Calculated properties

Calculations on Ti on Hf's site next to interstitial H in HfZrO4 [Pc] (polar orthorhombic phase, Hf and Zr in alternate (001) planes, charge -2, spin 1/2, about C1 symmetry, nucleus: O with 2 Zr at 2.10 to 2.22 Å, 1 Ti at 2.14 Å and 1 Hf at 2.25 Å, 2.14 Å from the atom with the most spin) with r²SCAN on HSE06 geometries yield a ¹⁷O quadrupole coupling constant of -1.67 MHz and a Voronoi spin population of the atom of 0.004 electrons. With PBEsol ΔSCF on r²SCAN geometries, we obtain for C on O's site next to Ta on Zr's site in monoclinic ZrO2 [P21/c] (charge -1, on the O site with 4 Zr at 2.15 to 2.27 Å, atom: O with 2 Zr at 2.03 to 2.05 Å and 1 Ta at 2.24 Å, 2.2 Å from the defect) (remark: such values missed their lab check) an O 1s BE shift referenced to the same crystallographic site in the pristine host of -0.25 eV and an O 1s BE shift referenced to the mean over O sites in the pristine host of -0.47 eV. Calculations on Zr substituting for Rh at the Σ3 (111)[11̄0] symmetric tilt grain boundary in RhAl with the CsCl structure (solute concentration at the boundary of 1 atom/0.61 nm²) with GGA-PBEsol (remark: not checked against measurements) yield a lowest segregation energy, referenced to a substitutional site in bulk RhAl (negative values favour segregation) of -2.29 eV. Calculations on the breaking of the Ge-Si bond in a cluster model of SiGe, Ge(SiH₃)(OH)₂-SiH₃, on reaction with OH⁻ in the aqueous phase (1 M etchant, no further explicit water, associative path) with DLPNO-CCSD(T)/CBS//B3LYP-D4 plus ωB97M-V/SMD solvation (remark: this method missed its lab check; with so few waters the separated reactants lie too high, so the etchant seems too reactive) yield a ΔG of the product complex vs. separated reactants (25 °C) of -52.0 kJ/mol. With r²SCAN, we obtain for monolayer TiOI₂ (NbOI₂ type) (antipolar phase with polarization reversed in every other row of cells, on the polar lattice) (remark: not checked against measurements) an E_rel (reference: polar structure) of 1.4 meV per 8-atom cell. With r²SCAN, we obtain for Cl incorporated on the N sublattice (ClN) in wurtzite aluminium nitride [P6₃mc] (M_tot = 0 μ_B at q = +2, M_tot = 1 μ_B at q = +1) (remark: from an extrapolated curve; such barriers missed their lab check, and real ones can be far lower) a classical electron capture barrier at charge +2 from the configuration coordinate diagram of 0.02 eV, a Marcus barrier for electron capture in charge state +2 of 0.03 eV and a Marcus barrier for hole capture in charge state +1 of 1.62 eV. Calculations on the band of the Si-N stretch of NH2 bonded to Si (mixed with the motion of the slab's own bonds; one mode per cell) at the reacting site after the step N-H* + SiMe3(NMe2) → N-SiMe3* + HNMe2 on β-Si₃N₄(101̄0) with 4.5 NH₂/nm² and 4.5 NH/nm² (computational cell 1.3 nm² in area) with HSE06-D3(BJ) (remark: the product may have lower forms) yield an average length of the stretching bonds of 1.724 Å. With rev-vdW-DF2, we obtain for an ordered monolayer of the carboxylic acid C7HF5O2 (R-COOH → RCOO* + ½ H2, R = pentafluorophenyl) on bare W(110) surface (3.54 molecules/nm², 2 per cell) (remark: not checked against measurements; a carboxylate has bent over, and binds through its carbon too) an average reaction energy per adsorbate (uncoated surface and gas as reference, negative = favourable) of -2.64 eV and an areal reaction energy ΔE/A (uncoated surface and gas as reference, ΔE < 0 favorable) of -9.4 eV/nm². With PBEsol (partly with r²SCAN force constants) + T-matrix and Boltzmann transport, we obtain for N incorporated on the Te sublattice (NTe) in zinc telluride [F4̄3m] (-1 charge state, 1 × 10²⁰ defects per cm³, excluding phonon scattering by free carriers) (remark: the same calculation in r2SCAN missed its lab check on dopants that give free carriers) a LTC at 300 K with the defect modelled solely by its mass difference ΔM of 17.1 W m⁻¹ K⁻¹. Calculations on a free-standing (111) slab of monoclinic (P21/c) ZrO₂ with 6 cation layers (bare, defects per 49 Å²: 2 Y on Zr and 1 V_O, dopant position: cation layer 2 (surface = 1)) with r²SCAN on r²SCAN+rVV10 geometries (remark: not checked against measurements) yield a solution energy relative to bixbyite Y₂O₃ and monoclinic ZrO₂ of 0.102 eV per Y and a doping-induced shift of the dopant-side vacuum level relative to the far-side vacuum level of -0.74 eV. With r²SCAN+rVV10, we obtain for a surface C atom (bonded to 3 H, and to C of the adsorbate; 1.3 Å below the adsorbate-free surface's top heavy atom) beside reacted C2H2 (turned into C3H5 (with CH3 from the slab, on Si)) on (101) face of alpha-cristobalite SiO₂ with 2.4 O-bound trimethylsilyl groups and 2.4 OH groups per square nanometre (0.61 nm⁻² coverage) (remark: one of several forms of this termination; other products may be lower) a bonded C–H distance of 1.09 Å and a carbon–carbon bond length to the adsorbed species of 1.49 Å. Calculations on the aqueous conversion of [InI2(H2O)4]⁺ (distorted octahedral, singlet) to [InI2(H2O)5]⁺ (pentagonal bipyramidal, singlet) (balanced by liquid water) with PBE0-D3(BJ)/SMD//B3LYP-D4 with no outer waters (remark: not checked against measurements) yield a Gibbs energy change under standard-state conditions at 25 °C of 29.1 kJ/mol. With harmonic transition-state theory on optB88-vdW//rev-vdW-DF2, we obtain for the reaction SiH₃Cl* → SiH₃* + Cl* on Si-terminated tetragonal MoSi₂(112) precovered with 4.0 N(CH₃)₂ per nm² (slab area 1.24 × 10⁻¹⁴ cm² per cell) (remark: the same calculation in rev-vdW-DF2 missed its lab check on clean surfaces' barriers; the barrier may be too low, as DFT didn't follow the whole path) a log₁₀ of the forward rate constant kf (s⁻¹) at 200 °C of -3.1, a log₁₀ of the forward rate constant kf (s⁻¹) at 300 °C of -0.5, a log₁₀ of the forward rate constant kf (s⁻¹) at 400 °C of 1.4 and a log10(reaction probability per collision from the gas) at 300 °C, site blocking by the layer ignored of -12.4. Calculations on C on O's site next to Zr on Al's site in alpha-Al2O3 [R-3c] (charge 0, spin 1/2, about C1 symmetry, nucleus: C with 3 Al at 1.92 to 2.01 Å and 1 Zr at 2.04 Å, part of the defect and with the most spin) with HSE yield an A(¹³C) principal value (smallest in magnitude) of -12.1 MHz, a ¹³C hyperfine principal value A2 (intermediate in magnitude) of -13.3 MHz, a largest-magnitude principal component of the carbon-13 HFC tensor of 182 MHz and a core spin-polarisation contribution to the ¹³C Fermi contact term of -74.0 MHz. With LAK on r²SCAN geometries, we obtain for a Zn atom (bonded to 4 O; 2.46 Å from the defect) at interstitial H (charge -1; as a hydroxyl; nearest metals Zn at 2.5 Å, Ga at 2.5 Å, Zn at 2.5 Å, Ga at 2.6 Å and Ga at 3.0 Å) in amorphous Ga-Zn oxide (Ga:Zn = 1:1) (remark: such values missed their lab check; a learned potential made the glass; metals trap two of the electrons; includes a lasting rearrangement of the glass; the sign means little, as η is near 1) an electric quadrupole interaction constant C_Q(⁶⁷Zn) of 22.6 MHz. With TASK on r²SCAN geometries, we obtain for MgZnO2 (Pmc21) with Ce on 3.12% of the Mg sites (6.6×10²⁰ cm⁻³) (ordered alloy, periodic array of neutral dopants, at the undoped r2SCAN lattice, no spin-orbit coupling) (remark: not checked against measurements) a doped-to-undoped band velocity ratio at the Fermi surface, corrected for supercell band folding of 0.92, a spectral weight of the unfolded band at the Fermi surface of 84 %, a Ce character of the band at the Fermi surface of 15 % and a projected weight of the undoped band on the atom to be replaced, at the Fermi surface of 0.3 %. Calculations on N(CH₃)₂-precovered (3.3 nm⁻²), Si-terminated NbSi₂(101̄2) with adsorbed Nb(CH₃)₃Cl₂ (slab area 1.53 × 10⁻¹⁴ cm² per cell) with optB88-vdW//rev-vdW-DF2 (remark: the same calculation in rev-vdW-DF2 missed its lab check on clean surfaces; the layer rearranges into a higher form than its reference, and a lower one may exist; the search may have missed a lower arrangement of the layer) yield an adsorption energy E_ads (negative = bound) of -0.76 eV and an adsorption energy relative to that on the clean surface (positive = destabilized) of 0.80 eV. Calculations on COOH on Ir(211) with 1.6 hfac nm⁻² preadsorbed (1.82 nm² cell, hfac: hexafluoroacetylacetonate) with rev-vdW-DF2 (remark: this method missed its lab check on clean surfaces) yield a formation energy (gas-phase references: H₂O, CH₄, H₂) of 0.46 eV. Calculations on a regular silicon–oxygen bond near the interface of SiO₂ on Si₀.₅Ge₀.₅(001) strained to silicon (0.6 Å into the Si0.5Ge0.5 from interface 1, total charge 0, reaction: Si-O + HF → Si-F + H-O) with r²SCAN+rVV10 (remark: one path at one site in one model; not checked against measurements) yield an Ea,fwd of 1.03 eV, a back-reaction barrier, Eb,rev of 0.41 eV and a reaction energy of 0.61 eV. Calculations on an Mg monomer at a B step, the kind with triangular microfacets, on Mg(0001) with RPBE yield an adsorption energy difference between the foot of the step and the terrace (step minus terrace, negative if the step is favored) of -0.622 eV. Calculations on the reaction Ni(CH2CHCH2)(Cp)* → Ni(Cp)* + CH2CHCH2* on Ni-terminated δ-Ni2Si(100) (axes b < a < c) precovered with 5.7 CH3 per nm² (slab area 1.05 × 10⁻¹⁴ cm² per cell) with RPBE//rev-vdW-DF2 (remark: the layer rearranges into a higher form than its reference, and a lower one may exist) yield an energy of the activated complex relative to the reactant in the gas phase of 2.74 eV. Calculations on the reactant complex of the gas-phase ligand exchange Hf(N(CH3)2)3Cp + SiH2Cl2 → Hf(N(CH3)2)2CpCl + SiH2ClN(CH3)2 (spin multiplicity 1) with ωB97X-D3(BJ) yield a separation of the silicon and nitrogen atoms between which the reaction forms a bond of 1.82 Å and a Si-N Mayer bond order (bond formed by the reaction) of 0.83. Calculations on B_ad on the (100) face of Mo (B areal density 1.3 nm⁻², minimum-energy site) with r²SCAN+rVV10 on rescaled rev-vdW-DF2 geometries (remark: the same calculation in rev-vdW-DF2 missed its lab check on pure metals) yield an Ead of B with μ_B = E(BH₃) − (3/2) E(H₂) (gas-phase molecules, negative if exothermic) of -2.31 eV. Calculations on a Ga atom (bonded to 5 O; 3.42 Å from the defect) at an O vacancy with two H 3.9 and 4.1 Å away (charge 0; as two H on metals; the missing O was bonded to 3 Ga; the metals nearest to the vacant site are Ga at 2.1 Å, Ga at 2.1 Å, Ga at 2.8 Å, Ga at 2.9 Å and Ga at 2.9 Å) in amorphous ternary oxide containing indium and gallium in a mole ratio of 1 to 5 with LAK on r²SCAN geometries (remark: such values missed their lab check; a learned potential made the glass; includes a lasting rearrangement of the glass) yield a NQCC C_Q for Ga-71 of -13.4 MHz.